Calculated properties

With PBEsol (partly with r2SCAN force constants) + T-matrix and Boltzmann transport, we obtain for Sn_Ga in beta-gallium sesquioxide (C2/m) (BTE-RTA at 300 K, defect density 1e20 cm⁻³, oct. Ga site, defect charge +1, no ph-e scattering) (remark: the same calculation in r2SCAN missed its lab check on dopants that give free carriers; the defect's scattering is probably a little low) a phonon frequency (below which 50% of the heat is carried) of 2.1 THz and a phonon mean free path (below which 50% of the heat is carried) of 73 nm.

With HSE06 (partly with r2SCAN force constants) + T-matrix and Boltzmann transport, we obtain for Au_Ge in zinc-blende GeSi (F-43m) (ordered structure, -1 charge state, defect concentration 1×10²⁰ cm⁻³, 300 K, RTA, electron-phonon scattering neglected) (remark: the same calculation in r2SCAN missed its lab check on dopants that give free carriers; rough, as its electronic state depends on the k-points; the real, disordered material conducts heat much less well; the force constants are rough) a phonon frequency (below which 50% of the heat is carried) of 2.1 THz and a phonon mean free path (below which 50% of the heat is carried) of 71 nm.

With HSE06 (partly with r2SCAN force constants) + T-matrix and Boltzmann transport, we obtain for Al_Si in elemental silicon-I (-1 charge state, 1 × 10²⁰ defects per cm³, at 300 K within the relaxation time approximation, excluding scattering by free carriers) (remark: the same calculation in r2SCAN missed its lab check on dopants that give free carriers) a phonon frequency (below which 50% of the heat is carried) of 2.3 THz and a phonon mean free path (below which 50% of the heat is carried) of 820 nm.

With PBEsol (partly with r2SCAN force constants) + T-matrix and Boltzmann transport, we obtain for As on Si's site in β-Si3N4 (P63/m) (charge -1, As relaxed off the site, like an interstitial beside a vacancy, no free-carrier scattering, 1e20 defects/cm³, 300 K, relaxation-time approximation) (remark: the same calculation in r2SCAN missed its lab check on dopants that give free carriers; the defect's scattering is probably a little low; may not be converged in the phonon mesh; this method makes the pure crystal's conductivity far too high) a phonon frequency (below which 50% of the heat is carried) of 2.9 THz and a phonon mean free path (below which 50% of the heat is carried) of 270 nm.

Calculations on S on C's site in 3C-SiC (F-43m) (charge +2, no free-carrier scattering, 1e20 defects/cm³, 300 K, relaxation-time approximation) with HSE06 (partly with r2SCAN force constants) + T-matrix and Boltzmann transport (remark: the same calculation in r2SCAN missed its lab check on dopants that give free carriers; the defect's scattering is probably a little low; may not be converged in the phonon mesh) yield a phonon frequency (below which 50% of the heat is carried) of 3.8 THz and a phonon mean free path (below which 50% of the heat is carried) of 1100 nm.

Calculations on C_Ga in zinc-blende gallium monoarsenide (neutral charge state, 1 unpaired electron, defect concentration 1 × 10²⁰ cm⁻³, T = 300 K, RTA) with HSE06 (partly with r2SCAN force constants) + T-matrix and Boltzmann transport (remark: the same calculation in r2SCAN missed its lab check; leaves out scattering by the defect's spin or reorientation; the change in the bonds probably reaches beyond the atoms calculated; from a small supercell, whose images affect the defect strongly) yield a phonon frequency (below which 50% of the heat is carried) of 1.5 THz and a phonon mean free path (below which 50% of the heat is carried) of 250 nm.

With HSE06 (partly with r2SCAN force constants) + T-matrix and Boltzmann transport, we obtain for Fe_i in monoclinic hafnium(IV) oxide (charge state +3, 3 unpaired electrons, free-carrier scattering neglected, defect concentration 1 × 10²⁰ cm⁻³, T = 300 K, RTA) (remark: the same calculation in r2SCAN missed its lab check on dopants that give free carriers; the defect's scattering is probably a little low; leaves out scattering by the defect's spin or reorientation; the host's anharmonic force constants fit less well than usual) a phonon frequency (below which 50% of the heat is carried) of 2.1 THz and a phonon mean free path (below which 50% of the heat is carried) of 39 nm.

Calculations on Hf_B in cubic boron monoarsenide (F-43m) (charge state +1, off-center Hf, free-carrier scattering neglected, defect concentration 1×10²⁰ cm⁻³, 300 K, RTA) with HSE06 (partly with r2SCAN force constants) + T-matrix and Boltzmann transport (remark: the same calculation in r2SCAN missed its lab check on dopants that give free carriers; from a small supercell, whose images affect the defect strongly) yield a phonon frequency (below which 50% of the heat is carried) of 1.5 THz and a phonon mean free path (below which 50% of the heat is carried) of 710 nm.

With PBEsol (partly with r2SCAN force constants) + T-matrix and Boltzmann transport, we obtain for Zr_Al in cubic aluminium arsenide (+1 charge state, 1 × 10²⁰ defects per cm³, at 300 K within the relaxation time approximation, excluding scattering by free carriers) (remark: the same calculation in r2SCAN missed its lab check on dopants that give free carriers; the defect's scattering is probably a little low) a phonon frequency (below which 50% of the heat is carried) of 1.6 THz and a phonon mean free path (below which 50% of the heat is carried) of 110 nm.

Calculations on Ca_Al in wurtzite aluminium nitride (-1 charge state, 1 × 10²⁰ defects per cm³, at 300 K within the relaxation time approximation, excluding scattering by free carriers) with r2SCAN + T-matrix and Boltzmann transport (remark: this method missed its lab check on dopants that give free carriers; the defect's scattering is probably a little low) yield a phonon frequency (below which 50% of the heat is carried) of 3.3 THz and a phonon mean free path (below which 50% of the heat is carried) of 340 nm.

With HSE06 (partly with r2SCAN force constants) + T-matrix and Boltzmann transport, we obtain for C_B in BN (boron nitride) (F-43m) (+1 charge state, 1 × 10²⁰ defects per cm³, at 300 K within the relaxation time approximation, excluding scattering by free carriers) (remark: the same calculation in r2SCAN missed its lab check on dopants that give free carriers; the defect's scattering is probably a little low) a phonon frequency (below which 50% of the heat is carried) of 10 THz and a phonon mean free path (below which 50% of the heat is carried) of 330 nm.

With PBEsol (partly with r2SCAN force constants) + T-matrix and Boltzmann transport, we obtain for Mg_i in ZnInGaO4 (IGZO) (R3m) (ordered structure, +2 charge state, defect concentration 1×10²⁰ cm⁻³, 300 K, RTA, electron-phonon scattering neglected) (remark: the same calculation in r2SCAN missed its lab check on dopants that give free carriers; the defect's scattering is probably a little low; the real, disordered material conducts heat much less well) a phonon frequency (below which 50% of the heat is carried) of 1.3 THz and a phonon mean free path (below which 50% of the heat is carried) of 290 nm.